Task: estimate the HISS result for the (010) surface plane of CsK2Br3 (space group Immm, orthorhombic) (13.7 Å film).
Answer: theoretical band gap 5.87 eV

Q: What does DFT (r2SCAN) give for the (11-20) surface plane of CoCu (space group R-3m, rhombohedral) (3.7 Å film)?
A: The work function is 4.36 eV.

Q: What does DFT (r2SCAN) give for the neutral point defect N_i in Ni4Ga3Ge (space group R3, rhombohedral) (32-atom cell)?
A: The density of states within about 0.4 eV of the Fermi level is 0.312 states/eV per atom.

Q: What does SevenNet-0+D3(BJ) (machine-learned potential) give for I substituting for Te (next to 1 As and 2 Sb) in SbAsTe3 (space group Pnma) (1 in 24)?
A: The substitution energy is -0.59 eV.

Task: estimate the r²SCAN+rVV10 result for the neutral point defect Mn_Mg in Li2MgMnF6 (space group R3, rhombohedral) (40-atom cell, from the pure elements).
Answer: formation energy 2.92 eV

Q: What does DFT (r2SCAN) give for the point defect In_Hg (site 2 of 2) in CdHg3Te4 (space group P-4m2, tetragonal) (1 in 12)?
A: The lattice constant a is 4.669 Å, the lattice constant c is 13.16 Å, the mean distance from the doped site to its 4 nearest neighbours is 2.854 Å and the change in volume per atom is 1.167 %.

Task: estimate the DFT (r2SCAN) result for the (100) surface plane of Zr2N2O (space group I4/mmm, tetragonal) (8.0 Å film).
Answer: surface energy 1.12 J/m2

Q: What does MS0 give for the neutral point defect V_Tl in CaTl2O4 (space group Cmcm, orthorhombic) (42-atom cell, from the pure elements) (remark: doubtful: it includes the strain energy of another functional's geometry)?
A: The formation energy is 4.74 eV.

Task: estimate the DFT (r2SCAN) result for Zr3TiV8N4 (space group I4mm, tetragonal).
Answer: density of states within about 0.4 eV of the Fermi level 0.798 states/eV per atom and energy of mixing from TiV2N and ZrV2N in the P4/nmm structure 21.24 meV/atom

Task: estimate the DFT-PBEsol result for a (0001) film of La2Pt6Zn (about 12 Å thick (on the ordered crystal's own axes), with Pd for the outermost Pt).
Answer: work function 4.72 eV

Task: estimate the r²SCAN+D3(BJ)-ATM result for ScTi3In3 (space group P6_3/m, hexagonal) (remark: doubtful: it includes the strain energy of another functional's geometry).
Answer: formation energy -0.26 eV/atom

Q: What does DFT-PBEsol give for the (010) surface plane of copper germanium sulphide (Cu2GeS3) (space group Fdd2, orthorhombic) (16.7 Å film)?
A: The ionization potential is 5.10 eV.

Task: estimate the PBEsol+D3(BJ) result for the (11-20) surface plane of CaZn2Bi2 (space group P-3m1, trigonal) (9.1 Å film) (remark: doubtful: it includes the strain energy of another functional's geometry).
Answer: surface energy 0.79 J/m2

Q: What does r²SCAN+D3(BJ) give for an ultrathin sheet of zirconium(IV) telluride (ZrTe2) (space group P6_3mc, hexagonal) (1 layer)?
A: The cleavage energy is 0.34 J/m2.

Q: What does r²SCAN+SOC give for the (001) surface of CsI2Br (space group Pnma) (4.8 Å film) (remark: doubtful: it includes the strain energy of another functional's geometry)?
A: The surface energy is 0.10 J/m2.

Q: What does r²SCAN+D3(BJ) give for a sheet of Sn2S3Se (space group Cm) (1 layer) (remark: doubtful)?
A: The electron affinity is 5.29 eV.